compound & symmetry & system & theory & q_Bader(Sn) [e] & local magnetic moment on Sn [Bohr magnetons] & V_rel [Å³] & shortest Sn-Ta interatomic distance [Å] & shortest Sn-N interatomic distance [Å] \\
\hline
tantalum nitride (TaN) & P6̄m2, #187 & tin atom occupying a nitrogen lattice site (SnN) & DFT (r2SCAN) & -0.65 & 0 & 21.3 & 2.44 & 2.97 \\